Calculated properties

At the HISS level, an O vacancy with 2 F atoms added near the interface between Si4O5N2 and Si(001) (0.6 Å into the a-Si4O5N2 from interface 1) (remark: one site in one model; its depth differs with its charge; not checked against measurements) shows a binding energy (positive if bound) relative to 2 free F atoms (charge 0 before and after) of 11.69 eV, a binding energy (positive if bound) relative to 2 free F atoms (Fermi level at the VBM of Si) of 11.69 eV, a binding energy (positive if bound) relative to 2 free F atoms (Fermi level at mid-gap of Si) of 11.69 eV and a binding energy (positive if bound) relative to 2 free F atoms (Fermi level at the CBM of Si) of 11.69 eV. At the HSE06 hybrid DFT level, a near-interface O vacancy complexed with 2 F atoms at SiO2/GaN(1-100) (0.7 Å into the a-SiO2 from interface 1) (remark: one site in one model; not checked against measurements) shows a binding energy (positive if bound) relative to 2 free F atoms (charge +1 before and after) of 9.07 eV, a binding energy (positive if bound) relative to 2 free F atoms (charge 0 before and after) of 9.26 eV, a binding energy (positive if bound) relative to 2 free F atoms (Fermi level at the VBM of GaN) of 8.75 eV, a binding energy (positive if bound) relative to 2 free F atoms (Fermi level at mid-gap of GaN) of 9.26 eV and a binding energy (positive if bound) relative to 2 free F atoms (Fermi level at the CBM of GaN) of 9.26 eV. According to HISS, an O vacancy with added 2 F near the interface of amorphous HfO2 on amorphous InGaZnO4 (5.7 Å into the amorphous HfO2 from interface 1) (remark: one site in one model; a lower structure may be missing; includes a wider rearrangement of the stack; not checked against measurements) has a binding energy (positive if bound) relative to 2 free F atoms (charge +2 before and after) of 5.97 eV and a binding energy (positive if bound) relative to 2 free F atoms (Fermi level at the VBM of amorphous InGaZnO4) of 5.97 eV. According to HISS, O-deficient site (V_O) with 2 F added, close to the monoclinic HfO2(001)/a-SiO2 interface (d = 0.8 Å from interface 2 into m-HfO2) (remark: one site in one model; not checked against measurements) has a binding energy (positive if bound) relative to 2 free F atoms (charge 0 before and after) of 13.13 eV and a binding energy (positive if bound) relative to 2 free F atoms (Fermi level at the CBM of monoclinic HfO2) of 12.74 eV. At the HISS level, V_O–2F complex near the interface of a-HfO2 on a-Al2O3 (0.1 Å into the a-Al2O3 from interface 1) (remark: one site in one model; includes a wider rearrangement of the stack; its depth differs with its charge; not checked against measurements) shows a binding energy (positive if bound) relative to 2 free F atoms (charge 0 before and after) of 13.52 eV and a binding energy (positive if bound) relative to 2 free F atoms (Fermi level at the CBM of amorphous HfO2) of 12.58 eV. At the HSE06 hybrid DFT level, a near-interface O vacancy complexed with 2 F atoms at Al2O3/GaN(0001) (1.1 Å into amorphous Al2O3 from interface 2 (N face, (000-1), of GaN)) (remark: one site in one model; the defect moves or rebonds away from this site; not checked against measurements) shows a binding energy (positive if bound) relative to 2 free F atoms (charge 0 before and after) of 10.24 eV, a binding energy (positive if bound) relative to 2 free F atoms (Fermi level at mid-gap of GaN) of 10.24 eV and a binding energy (positive if bound) relative to 2 free F atoms (Fermi level at the CBM of GaN) of 10.24 eV. According to HSE06 hybrid DFT, an N vacancy with 2 F atoms added near the interface between Si2N2O and Si(001) (0.2 Å on the silicon side of interface no. 1) (remark: one site in one model; the defect moves or rebonds away from this site; not checked against measurements) has a binding energy (positive if bound) relative to 2 free F atoms (charge +1 before and after) of 10.60 eV, a binding energy (positive if bound) relative to 2 free F atoms (Fermi level at the VBM of Si) of 10.75 eV and a binding energy (positive if bound) relative to 2 free F atoms (Fermi level at mid-gap of Si) of 10.60 eV.